Simulation summary

Q: What does transition-state theory on ωB97M-V//r2SCAN+rVV10 give for H2O adsorbed on a full inhibitor layer of 1,2,4-triazole (bound by triazole + OH* → C2H2N3* + H2O; 3.4 per nm²) on amorphous SiO₂ surface with an OH density of 4.1 nm⁻² (1.45 nm² cell, gas at 10 Pa) (remark: r2SCAN+rVV10 missed its lab check on layers' densities and losses; one patch of a glass that a learned potential made; the slab has a lower form)?
A: The log10 of the equilibrium fractional coverage by the intact molecule, ignoring reactions (250 °C) is -7.7.